First-principles data

Calculations on Sc4AgCu2Ga in R-3m, no. 166 with DFT-r2SCAN yield an a-axis length of 4.681 Å, a length of lattice vector c of 23.01 Å, a ρ of 5.527 g cm⁻³, an average nearest-neighbor distance of 2.849 Å and a shortest interatomic distance d_min of 2.842 Å.